Computed values

| crystal | symmetry | method | result |
|---|---|---|---|
| Na2Mg2Si2O7 | P-31m | MACE-MPA-0 (machine-learned potential) | arithmetic mean of the Voigt and Reuss shear moduli 53.41 GPa; Hill Young's modulus EH 138.4 GPa; elastic tensor component C11 213.6 GPa; elastic tensor component C12 73.23 GPa; elastic tensor component C13 43.36 GPa; elastic tensor component C33 268.1 GPa |
| Na2PtBr6 (sodium hexabromoplatinate(IV)) | R-3, no. 148 | rVV10 | arithmetic mean of the Voigt and Reuss shear moduli 9.07 GPa; Hill Young's modulus EH 23.61 GPa; elastic tensor component C11 35.70 GPa; elastic tensor component C12 14.96 GPa; elastic tensor component C13 13.77 GPa; elastic tensor component C33 25.34 GPa |
| BiCl6InNa2 | R3, no. 146 | SevenNet-l3i5 (machine-learned potential) | arithmetic mean of the Voigt and Reuss shear moduli 4.99 GPa; Hill Young's modulus EH 13.44 GPa; elastic tensor component C11 21.06 GPa; elastic tensor component C12 12.78 GPa; elastic tensor component C13 11.01 GPa; elastic tensor component C33 20.15 GPa |
| Rb2CuBi | Cmcm | DFT (PBEsol) | arithmetic mean of the Voigt and Reuss shear moduli 6.13 GPa; Hill Young's modulus EH 16.22 GPa; Poisson's ratio from the Hill-averaged bulk and shear moduli 0.323; polycrystalline P-wave velocity 2.160 km s⁻¹; transverse acoustic velocity vT in polycrystalline form 1.105 km s⁻¹ |